Computed values

- Cu2CdSiS4 [Pmn21], +1.5% biaxial strain in the (010) plane: PBEsol energy relative to the unstrained cell 3.476 meV/atom, mean in-plane stress, positive in tension 2.068 GPa
- In8AlGaP6Sb4 [C2], +3% shear strain between [100] and [010]: PBEsol energy relative to the unstrained cell 2.683 meV/atom, shear stress 1.036 GPa
- monoclinic ScOF, (001) biaxial strain, ε = +1%: PBEsol energy relative to the unstrained cell 1.916 meV/atom, mean in-plane stress, positive in tension 2.763 GPa
- BaZrO3 [I4/mcm], +6.75% shear strain between [110] and [001]: PBEsol energy relative to the unstrained cell 17.79 meV/atom, shear stress 5.919 GPa
- orthorhombic Cu₂ZnSnS₄ [#31], (010) biaxial strain, ε = -1.2%: r2SCAN energy relative to the unstrained cell 2.525 meV/atom, mean in-plane stress, positive in tension -1.674 GPa
- hexagonal Hf₅Ge₃ [#193], (0001) biaxial strain, ε = -1%: PET-OMat-S (machine-learned potential) energy relative to the unstrained cell 3.886 meV/atom, mean in-plane stress, positive in tension -3.329 GPa
- COS [R3m], +2% biaxial strain in the (10-10) plane, other dimensions held: r2SCAN+rVV10 energy relative to the unstrained cell 0.319 meV/atom, mean in-plane stress, positive in tension 0.445 GPa
- orthorhombic PuIn₂ [#65], (100) biaxial strain, ε = +1.5%: PET-OMat-S (machine-learned potential) (remark: not the ground state) energy relative to the unstrained cell 2.240 meV/atom, mean in-plane stress, positive in tension 0.913 GPa
- C16H11ClO [P1], +2.25% uniaxial strain along [010]: PET-OMat-S+D3(BJ) (machine-learned potential) energy relative to the unstrained cell 0.165 meV/atom, uniaxial stress, positive in tension 0.159 GPa
- monoclinic ordered GeSe₀.₂₅Te₀.₇₅ [#6], uniaxial strain ∥ [100]: -0.8%: LDA energy relative to the unstrained cell 0.386 meV/atom, uniaxial stress, positive in tension -0.504 GPa
- monoclinic NiPtAg₄Cu₁₀ [#6], uniaxial strain ∥ [001]: +3%: SevenNet-l3i5 (machine-learned potential) energy relative to the unstrained cell 5.396 meV/atom, uniaxial stress, positive in tension 4.118 GPa
- monoclinic NiAg₅In₄ [#12], (001) biaxial strain, ε = +1.2%: r2SCAN (remark: doubtful) energy relative to the unstrained cell 1.712 meV/atom